Compound, Symmetry, System, Method, Remark, Result
orthorhombic In₃P₂As, No. 31, "(100) facet, film 4.2 angstroms in thickness", HSE06 hybrid DFT, -, ionization energy 5.72 eV
monoclinic Ti₂Mn₃Te₄, No. 8, -, DFT (PBEsol), doubtful, mean distance from Ti to its 7 nearest neighbours 2.756 Å; mean distance from Mn to its 7 nearest neighbours 2.722 Å
SnGeIn4Se8, R3m, "neutral Ge-on-Se antisite (next to 3 In and 1 Sn), 28-atom cell", HSE06 hybrid DFT, -, density of states within about 0.4 eV of the Fermi level 0.120 states/eV per atom
tetragonal Sr₃AlO₄H, No. 140, "neutral missing strontium atom (10-fold site), periodic cell with 36 atoms", vdW-DF2, "doubtful: the moment doesn't fit the electron count, so bands are partly filled on this k-mesh", calculated widest gap near the Fermi level 4.884 eV; calculated gap between filled and empty levels 0.000 eV